DFT results

Task: estimate the HSE06 result for Bi on the As site in cubic boron arsenide (1-in-27 replacement).
Answer: computed widest gap near the Fermi level 1.768 eV and computed gap between filled and empty levels 1.768 eV
Experiment gives undoped BAs (cubic, F-43m) a band gap of 1.81 eV.

Task: estimate the SOGGA result for Na on the Pt site in platinum monosulfide (P4_2/mmc, no. 131) (1-in-16 replacement).
Answer: computed widest gap near the Fermi level 0.394 eV and computed gap between filled and empty levels 0.000 eV
Measurements on undoped PtS (tetragonal, B17, P42/mmc) find an optical gap of 0.8 eV (polycrystal).